1. Cl at a regular Si–Si bond near the interface of SiO2 on Si0.75Ge0.25(001) held at the Si lattice constant by strain, at a depth of 1.6 Å in the Si0.75Ge0.25 from interface 1: TASK (remark: one site in one model; one charge is only metastable; the passivant doesn't stay bonded at the defect; the defect moves or rebonds away from this site; its depth differs with its charge; the same calculation in HSE06 missed its lab check) Et − Ev (+1/0), Si0.75Ge0.25 -0.30 eV